Formula & System & Functional & Remark & Peak electron-impact total ionization cross section (TICS) [Å²] \\
\hline
gaseous As(CF3) & name: (trifluoromethyl)arsenic & binary-encounter-Bethe (BEB) theory on Hartree-Fock orbitals with an ωB97M-V threshold & this method missed its lab check & 7.52 \\